HfO2/SiO2 on strained Si0.75Ge0.25(001) lattice-matched in plane to Si, added F atom (bonded to 2 Si at 1.78 to 1.81 Å with an angle of 157°; at the Si0.75Ge0.25/SiO2 interface at the channel's upper face) at an O vacancy with added F (charge +1; at the Si0.75Ge0.25/SiO2 interface at the channel's upper face) in a stack | HSE06 (remark: one small model of the interface; the alloy is an ordered stand-in) | ground-state intrinsic atomic orbital (IAO) charge on the fluorine atom -0.47 e